Calculated properties

Formula; Space group; Theory; Remark; E_f [eV atom⁻¹]; experimental value
orthorhombic InAuSe; Cmme; SevenNet-0 (machine-learned potential); -; -0.10; -
ZrMoN2; P-3m1; DFT-LDA; doubtful: it includes the strain energy of another functional's geometry; -1.26; -
tetragonal MgSn₃O₄; P4mm; LAK; doubtful: it includes the strain energy of another functional's geometry; -1.72; -
AlIn2GaO6; R3; GGA-PBEsol; doubtful: it includes the strain energy of another functional's geometry; -2.07; -
rhombohedral Cu₅S₂Se₂Te; R3m; PET-OMat-S (machine-learned potential); -; -0.14; -
hexagonal ordered Hg₀.₅Zn₀.₅S; P6₃mc; PET-MAD-S 1.6 (machine-learned potential); -; -0.59; -
Pb2SnTiO6; Pmm2; GGA-PBE; doubtful: it includes the strain energy of another functional's geometry; -1.81; -
periclase (magnesium monoxide); -; r²SCAN; -; -3.04; formation enthalpy = -601.7 kJ/mol (298.15 K, coarse-grained)
WPBr; P-6m2; rev-vdW-DF2; -; 0.10; -
trigonal In₃AlGa₂P₆; P31m; PET-OMat-S (machine-learned potential); -; -0.33; -
orthorhombic ZrHf₂Nb₂N₅; Imm2; DFT-LDA; doubtful: it includes the strain energy of another functional's geometry; -1.86; -
rhombohedral PbHgSeTe; R3m; revTPSS; doubtful: it includes the strain energy of another functional's geometry; -0.17; -
beta-GaAlO3; C2/m; GGA-PBE; -; -2.43; -
hexagonal Na₂ThF₆; P-62m; GGA-PBEsol; -; -3.55; -
orthorhombic Ti₂Mn₃O₈; Cmce; PBE+U; -; -2.64; -
tetragonal K₃MnCu₂F₉; P4/mmm; PBE+U; -; -2.60; -